First-principles data

We ran SCAN on tetragonal HfScN$_{2}$ (space group P4/mmm) and found that its computed band gap is 0.00 eV.